| formula | symmetry | theory | result |
|---|---|---|---|
| tetragonal PbC₄O₄ (lead squarate) | I4₁/amd | DFT-r2SCAN | valence-band separation E_v1 − E_v2 0.00 eV |
| orthorhombic Zn₂PdCaGe | Imm2 | DFT-r2SCAN | Bader volume averaged over Ca sites 14.2 Å^3; Bader volume averaged over Pd sites 22.1 Å^3; Bader volume averaged over Zn sites 17.2 Å^3; Bader volume averaged over Ge sites 22.1 Å^3 |
| monoclinic Sn₂Ag₂Ba | C2/m | DFT-r2SCAN | number of 5p electrons per barium atom in filled states 6.0; centroid of the occupied Ba 5p PDOS (E_F = 0) -13.67 eV; number of 4d electrons per silver atom in filled states 9.8; centroid of the occupied Ag 4d PDOS (E_F = 0) -4.91 eV; number of 5s electrons per tin atom in filled states 1.6; centroid of the occupied Sn 5s PDOS (E_F = 0) -7.30 eV |
| tetragonal PdCo₂Ta₂ | P4/mbm | DFT-r2SCAN | maximum ρλ over the transport axes 29.3 ×10⁻¹⁶ Ω m² |
| triclinic C₁₈H₂₀Ag₂N₈ | P-1 | DFT-HSE06 | calculated energy band gap 3.75 eV |
| triclinic GaAu₆Ge | P-1 | DFT-r2SCAN | calculated band gap including spin-orbit coupling 0.00 eV |
| monoclinic Tl₂CO₃ (thallium(I) carbonate) | C2/m | r2SCAN+rVV10 | in-plane electron effective mass 0.47 m0; electron effective mass m_n* (density of states) 0.98 m0; N_c at 300 K 2.4e+19 cm⁻³; energy separation between the two lowest conduction bands 0.93 eV; effective mass (holes) 1.3 m0; in-plane hole effective mass 1.0 m0 |
| monoclinic BiPd₈Te₂ | Cm | DFT-r2SCAN | V_zz(Bi) -33.1 ×10²¹ V/m²; Bi quadrupolar asymmetry parameter η_Q 0.90; magnitude of C_Q(Bi) 337 MHz; highest nuclear quadrupole resonance frequency of bismuth 52.3 MHz; V_zz(Te) 8.33 ×10²¹ V/m²; Te quadrupolar asymmetry parameter η_Q 0.73 |
| tetragonal Zr₂SiAsSe₂ | P-4m2 | r2SCAN+rVV10 | mean Bader charge on zirconium atoms 1.75 e; mean Bader charge on silicon atoms -0.35 e; mean Bader charge on arsenic atoms -0.95 e; mean Bader charge on selenium atoms -1.10 e |
| tetragonal Al₃NiCa | I4mm | DFT-r2SCAN | mean Bader charge on calcium atoms 1.36 e; mean Bader charge on nickel atoms -2.72 e; mean Bader charge on aluminum atoms 0.45 e |
| orthorhombic In₃Cu₄Ca₂ | Cmce | DFT-r2SCAN | shortest Cu–Cu distance 2.62 Å; first-neighbor distance r(Cu–In) 2.65 Å; first-neighbor distance r(Ca–Cu) 2.88 Å |
| rhombohedral RhLa₂Ca | R-3m | DFT-r2SCAN | optical dielectric constant (real part, 633 nm) -2.0; optical dielectric constant (imaginary part, 633 nm) 10 |